{"compound": "GaAs", "space_group": "F-43m", "system": "interstitial O at the Ga core of the perfect 60° dislocation, Burgers vector 1/2⟨110⟩, line along ⟨110⟩, glide plane (111), core structure: glide set, with a 5/7 ring and a single period, one defect per 16.0 Å of line", "method": "HSE06 on r2SCAN geometries", "remark": "the same calculation in r2SCAN missed its lab check in Si", "binding energy to the dislocation (positive if they attract, charge 0) [eV]": 2.27}
{"compound": "GaN", "space_group": "P63mc, No. 186", "system": "Cr substituting for Ga at an a-type threading edge dislocation (TED), Burgers vector 1/3⟨11-20⟩, line along [0001], glide plane (1-100), core structure: 8 ring, one defect per 10.4 Å of line", "method": "dielectric-dependent r2SCAN hybrid on r2SCAN geometries", "remark": "the same calculation in r2SCAN missed its lab check in Si; the clean core has a lower form, which was corrected for", "binding energy to the dislocation (positive if they attract, Fermi level at mid-gap, charge 0 at the core and +1 in the bulk) [eV]": 1.02}
{"compound": "Au", "space_group": "Fm-3m, No. 225", "system": "Pt_Au at the 60° 1/2⟨110⟩ dislocation, dislocation with b = 1/2⟨110⟩ lying along ⟨110⟩ in the (111) slip plane, defect–image distance 8.7 Å along the line", "method": "DFT (PBEsol)", "remark": "the same calculation in r2SCAN missed its lab check in other metals", "binding energy to the dislocation (positive if they attract) [eV]": 0.03}
{"compound": "InP", "space_group": "F-43m, No. 216", "system": "H interstitial at the P core of the perfect 60° dislocation, Burgers vector 1/2⟨110⟩, line along ⟨110⟩, glide plane (111), core structure: glide set, with a 5/7 ring and a single period, one defect per 16.7 Å of line", "method": "HSE06 on r2SCAN geometries", "remark": "the same calculation in r2SCAN missed its lab check in Si; includes the potential of a charged line, which depends on the cell", "binding energy to the dislocation (positive if they attract, charge +1) [eV]": 1.51}
{"compound": "Si", "space_group": "Fd-3m, No. 227", "system": "interstitial Mn in the core of the full 60° dislocation, Burgers vector 1/2⟨110⟩, line along ⟨110⟩, glide plane (111), core structure: glide set, with a 5/7 ring and its core atoms paired along the line, one defect per 15.4 Å of line", "method": "r2SCAN meta-GGA", "remark": "this method missed its lab check", "binding energy to the dislocation (positive if they attract, Fermi level 0.21 eV above the valence band) [eV]": 0.59, "binding energy to the dislocation (positive if they attract, Fermi level 0.34 eV above the valence band) [eV]": 0.59}
{"compound": "BAs", "space_group": "F-43m, No. 216", "system": "Au substituting for B at the B core of a 30° Shockley partial, Burgers vector 1/6⟨112⟩, line along ⟨110⟩, glide plane (111), core structure: glide set, with its core atoms paired along the line, one defect per 13.5 Å of line", "method": "HSE06 on r2SCAN geometries", "remark": "the same calculation in r2SCAN missed its lab check in Si", "binding energy to the dislocation (positive if they attract, Fermi level at mid-gap, charge 0 at the core and -1 in the bulk) [eV]": 1.86, "binding energy to the dislocation (positive if they attract, charge +1) [eV]": 2.08, "binding energy to the dislocation (positive if they attract, charge 0) [eV]": 2.08}
{"compound": "ZnTe", "space_group": "F-43m, No. 216", "system": "Cd replacing Zn at a full screw dislocation, Burgers vector 1/2⟨110⟩, line along ⟨110⟩, lowest-energy core found, one defect per 17.3 Å of dislocation line", "method": "r2SCAN meta-GGA", "remark": "this method missed its lab check in Si", "binding energy to the dislocation (positive if they attract, charge 0) [eV]": 0.21}
{"compound": "SiC", "space_group": "F-43m, No. 216", "system": "In substituting for Si at the Si core of a 90° Shockley partial, Burgers vector 1/6⟨112⟩, line along ⟨110⟩, glide plane (111), core structure: glide set, with the double-period reconstruction, one defect per 12.3 Å of line", "method": "HSE06 on r2SCAN geometries", "remark": "the same calculation in r2SCAN missed its lab check in Si", "binding energy to the dislocation (positive if they attract, Fermi level 0.64 eV above the valence band) [eV]": 2.26, "binding energy to the dislocation (positive if they attract, Fermi level 2.23 eV above the valence band) [eV]": 1.21}
{"compound": "AlAs", "space_group": "F-43m, No. 216", "system": "Mn substituting for Al at the As core of the full 60° dislocation, Burgers vector 1/2⟨110⟩, line along ⟨110⟩, glide plane (111), core structure: glide set, with a 5/7 ring and a single period, one defect per 16.1 Å of line", "method": "dielectric-dependent r2SCAN hybrid on r2SCAN geometries", "remark": "the same calculation in r2SCAN missed its lab check in Si; includes the potential of a charged line, which depends on the cell", "binding energy to the dislocation (positive if they attract, Fermi level at mid-gap, charge +1 at the core and -1 in the bulk) [eV]": 0.39}
{"compound": "GaP", "space_group": "F-43m", "system": "Si on Ga's site at the Ga core of the 30° Shockley partial, Burgers vector 1/6⟨112⟩, line along ⟨110⟩, glide plane (111), core structure: glide set, with its core atoms paired along the line, one defect per 15.4 Å of line", "method": "HSE06 on r2SCAN geometries", "remark": "the same calculation in r2SCAN missed its lab check in Si; includes the potential of a charged line, which depends on the cell", "binding energy to the dislocation (positive if they attract, Fermi level 0.71 eV above the valence band) [eV]": 0.71, "binding energy to the dislocation (positive if they attract, Fermi level 1.96 eV above the valence band) [eV]": 0.71}
{"compound": "AlSb", "space_group": "F-43m", "system": "Ge on Al's site at the Al core of the 90° Shockley partial, Burgers vector 1/6⟨112⟩, line along ⟨110⟩, glide plane (111), core structure: glide set, with the double-period reconstruction, one defect per 17.5 Å of line", "method": "r2SCAN meta-GGA", "remark": "this method missed its lab check in Si; includes the potential of a charged line, which depends on the cell", "binding energy to the dislocation (positive if they attract, Fermi level 0.31 eV above the valence band) [eV]": 1.02, "binding energy to the dislocation (positive if they attract, Fermi level 0.85 eV above the valence band) [eV]": 1.02}
{"compound": "AlN", "space_group": "P63mc, No. 186", "system": "H_i at the mixed-type threading dislocation (b = a+c), b = (1/3)⟨11-23⟩, u = [0001], gliding on (1-100), lowest-energy core of those found, linear defect density 1/(10.0 Å)", "method": "HSE06 on r2SCAN geometries", "remark": "the same calculation in r2SCAN missed its lab check in Si; may not be converged with the cell's size", "binding energy to the dislocation (positive if they attract, charge +1) [eV]": 2.25, "binding energy to the dislocation (positive if they attract, charge -1) [eV]": 2.12}
{"compound": "Ta", "space_group": "Im-3m", "system": "Cu on Ta's site at the 1/2⟨111⟩ 71° mixed dislocation, Burgers vector 1/2⟨111⟩, line along ⟨111⟩, glide plane (110), one defect per 8.5 Å of line", "method": "r2SCAN on PBEsol geometries", "remark": "this method missed its lab check", "binding energy to the dislocation (positive if they attract) [eV]": 0.90}
{"compound": "C", "space_group": "Fd-3m, No. 227", "system": "lithium interstitial at the Lomer edge dislocation, Burgers vector 1/2⟨110⟩, line along ⟨110⟩, glide plane (001), core structure: 5/7 ring, one defect per 10.1 Å of line", "method": "r2SCAN meta-GGA", "remark": "this method missed its lab check in Si; the crystal between the cell's cores is strongly sheared", "binding energy to the dislocation (positive if they attract, Fermi level at mid-gap, charge 0 at the core and +1 in the bulk) [eV]": 3.68, "binding energy to the dislocation (positive if they attract, charge +1) [eV]": 3.40}
{"compound": "Ge", "space_group": "Fd-3m, No. 227", "system": "Ag replacing Ge at a full screw dislocation, Burgers vector 1/2⟨110⟩, line along ⟨110⟩, core structure: glide set, reconstructed with a double period, one defect per 16.1 Å of line", "method": "HSE06 on r2SCAN geometries", "remark": "the same calculation in r2SCAN missed its lab check in Si; an electronic state is unsure", "binding energy to the dislocation (positive if they attract, charge -1) [eV]": 1.54, "binding energy to the dislocation (positive if they attract, charge 0) [eV]": 1.58}
{"compound": "GaSb", "space_group": "F-43m, No. 216", "system": "Ga vacancy at the Ga-core 90° Shockley partial, Burgers vector 1/6⟨112⟩, line along ⟨110⟩, glide plane (111), core structure: glide set, with the double-period reconstruction, one defect per 17.3 Å of line", "method": "HSE06 on r2SCAN geometries", "remark": "the same calculation in r2SCAN missed its lab check in Si; includes the potential of a charged line, which depends on the cell; an electronic state is unsure", "binding energy to the dislocation (positive if they attract, Fermi level at mid-gap, charge +1 at the core and -3 in the bulk) [eV]": 1.13, "binding energy to the dislocation (positive if they attract, charge -1) [eV]": 1.18}